r²SCAN+rVV10 on rescaled rev-vdW-DF2 geometries predicts that a single S_Ti substitution 0.2 Å below the (100) surface of TiN (S relaxes off the site) (remark: the same calculation in rev-vdW-DF2 missed its lab check on pure metals; run without spin, though it may be magnetic; metastable, as the impurity lies over 1 eV lower away from the site) has a S-for-Ti substitutional energy with μ(S) = E(H$_{2}$S, gas) − E(H$_{2}$, gas) and μ(Ti) = E(solid Ti) per atom of 4.91 eV and a segregation energy relative to the equivalent site 4.2 Å below the surface (negative if this site is favored) of -2.88 eV.
HSE gives V_Ga near the SiO$_{2}$/(1$\bar{1}$00)-oriented GaN interface (1.5 Å into the GaN from interface 2, at a site bonded to 4 N) (remark: one site in one model) a total spin moment in charge state -2 of 1 μB, a shortest N···N separation across the vacancy, charge state -2 of 3.54 Å and a largest atomic Hirshfeld spin population, on N, charge state -2 of 0.78 μB.
RPBE on rescaled rev-vdW-DF2 geometries gives outward diffusion of O at the Al/Ru-terminated RuAl(110) surface (the most weakly bound atom of an adsorbed layer of 10.5 O atoms/nm² (8 per cell), with the others left on the surface, from its most stable site up to 2.15 Å deep to that on the surface) (remark: not checked against measurements; the saddle leads to a state with another adatom moved) an effective barrier for the overall process, ZPE not included of 0.34 eV.
HSE06 on r²SCAN+rVV10 geometries predicts that layered hexagonal (held flat) ZnO with Ca on 41.7% of the cation sites (stress-free, one quasi-random Zn28Ca20O48 cell) (remark: not checked against measurements) has a valence band offset relative to the wurtzite phase (anion-aligned) of 0.20 eV and a CBM offset from the wurtzite phase with alignment at the anions of 0.07 eV.
r²SCAN gives the Li$_{Ga}$-S$_{O}$ complex in beta-gallium oxide [C2/m, No. 12] (charge +2, at a 6-fold site of Ga and a 4-fold site of O, C1 but nearly Cs symmetry, local vibrational mode: the 2nd highest of 2, an asymmetric O-S-O stretch) (remark: its lab check passed, but had no case like this) a harmonic frequency of 867 1/cm and a harmonic wavenumber ω for the ³⁴S-labeled defect (³⁴S replacing its own ³²S) of 859 1/cm.
binary-encounter-Bethe (BEB) theory on G0W0 levels//ωB97X-D3(BJ) gives gaseous MoF3Cl3 (name: trichlorotrifluoromolybdenum) (remark: not checked against measurements) a total electron-impact ionization cross section at 100 eV of 17.1 Å², a total electron-impact ionization cross section at 200 eV of 14.3 Å², a total electron-impact ionization cross section at 500 eV of 8.77 Å² and a total electron-impact ionization cross section at 1000 eV of 5.41 Å².
optB88-vdW//rev-vdW-DF2 gives the reaction Hf(N(CH3)2)3(NH)* → Hf(HN(CH3)2)(N(CH3)2)2N* on Hf/N-terminated HfN(100) (remark: the same calculation in rev-vdW-DF2 missed its lab check) a transition-state energy relative to the adsorbed reactant of 1.74 eV.
r²SCAN molecular dynamics gives the W knock-on in WS$_{2}$ (tungsten disulfide) (2H polytype, bonded to 6 S, 150-atom cell at 0 K, at r2SCAN+rVV10's lattice, kicked about 3° off the line of one of its bonds, away from that neighbour, 42° from pointing at a bonded neighbour, 47° from the c axis, on a line that passes 1.3 Å from the S atom 3.8 Å ahead) a maximum PKA displacement at a recoil energy of 6.91 eV of 0.92 Å, a maximum PKA displacement at a recoil energy of 11.9 eV of 1.77 Å, a maximum PKA displacement at a recoil energy of 14.3 eV of 2.04 Å, a maximum PKA displacement at a recoil energy of 17.2 eV of 2.45 Å, a maximum PKA displacement at a recoil energy of 18.8 eV of 2.96 Å and a maximum PKA displacement at a recoil energy of 20.6 eV of 3.67 Å.